Calculated properties

| compound | case | method | remark | surface formation energy (mean of both faces, relative to the equally strained crystal) [J m⁻²] | energy relative to the unstrained bulk monoclinic (P21/c) phase [meV per cation] | vacuum-level difference ΔE_vac between the two sides (absolute value) [eV] |
|---|---|---|---|---|---|---|
| substrate-free HfO2 film 6 cation layers thick, cut parallel to the (001) plane of the antipolar Pbca crystal | clean surfaces, biaxial strain ε = +3%, indices of the 10.0 × 5.2 × 5.0 Å bulk cell | LDA on r2SCAN+rVV10 geometries | not checked against measurements; it may have no barrier to the lower form; only metastable | 1.89 | 700.8 | 0.00 |